Calculated properties

optB88-vdW//r2SCAN+rVV10 gives the reaction Mo(MeCp)(CO)2(NO) → O* + C8H7MoNO2* (Mo(MeCp)(CO)2(NO) = dicarbonyl(methylcyclopentadienyl)(nitrosyl)molybdenum) at a full inhibitor layer of (dimethylamino)trimethylsilane (bound by SiMe3(NMe2) → SiC5H14N* + ½ H2; 2.0 per nm²), less one molecule per cell, on bare W(110) (1.48 nm² cell) (remark: not checked against measurements) a reaction energy with the products still adsorbed, referenced to the separated reactants of -7.49 eV.
r2SCAN+rVV10//rev-vdW-DF2 predicts that the surface reaction Rh(CH3)F5(ads) + H(ads) → RhF5(ads) + CH4(ads) on Al/Rh-terminated RhAl(110) (remark: this method puts whole depositions too far uphill) has a reaction energy with each species adsorbed separately of -1.48 eV.
r2SCAN+rVV10 gives the reaction Si-N + HBr → Si-Br + H-N of one molecule with one Si-N bond in Si44N62H26 supercell representing amorphous SiN:H with 20 at% H (at one 1.79 Å bond picked for a low transition state, with the attacked Si bonded to 1 H and 3 N, and the leaving N to 1 H and 2 Si at angles of 119° and 126° to the bond) (remark: this method missed its lab check on reaction energies; the glass is a bond-switching model; the molecule falls apart with no barrier; the attacked bond doesn't fully break; includes a lasting rearrangement of the glass) a reaction energy relative to the gas-phase molecule and the pristine glass (negative = exothermic) of -0.74 eV.
r2SCAN+rVV10//rev-vdW-DF2 gives Ru(CO)2(a) → Ru(CO)(a) + CO(a) on oxygen-precovered ruthenium (0001) at 11.8 O nm⁻² (simulation cell of 1.02 nm² in the surface plane) (remark: this method puts whole depositions too far uphill) a reaction energy with each species adsorbed separately of -0.02 eV.
RPBE//rev-vdW-DF2 predicts that the reaction cyclo[CH(SiH)CHCHCHCH]* → cyclo[CH(Si)CHCHCHCH]* + H* on Si-terminated hexagonal MoSi2(10-11) (remark: not checked against measurements) has a reaction energy with each species adsorbed separately of -0.50 eV.
r2SCAN+rVV10 gives the reaction Cl* + H* → HCl(g) (recombinative desorption) at the two atoms of one dimer (Si-Cl and Si-H) on Si(001)-(2×1) with spectator H adatoms and a single As atom buried directly below the reaction site (2.36 nm² slab cell) (remark: not checked against measurements; its electronic state is in doubt) an overall reaction energy, products separated of 2.17 eV and an E_des (product) of 0.18 eV.
r2SCAN+rVV10 gives the etch step Cl2(g) → Cl (on 1 N) + Cl (on 1 Si), with the surface's N-Si parted (Cl2 breaking its Cl-Cl bond) on adsorbate-free β-Si3N4(10-10) (periodic slab with a lateral area of 1.32 nm²) (remark: not checked against measurements) a reaction energy ΔEr (product relative to isolated reactants) of -4.05 eV.
rev-vdW-DF2 gives SiCl2N(C(CH3)(NCH3))(CH3)(a) fragmentation to SiClN(C(CH3)(NCH3))(CH3)(a) + Cl(a) on (111)-oriented CoSi2 with a terminating layer of Si (remark: not checked against measurements) a reaction energy with each species adsorbed separately of 0.21 eV.